La2CoFeO6 (lanthanum cobalt iron oxide) (C2/m, no. 12) by r²SCAN+U -> volume 11.8 Å³/atom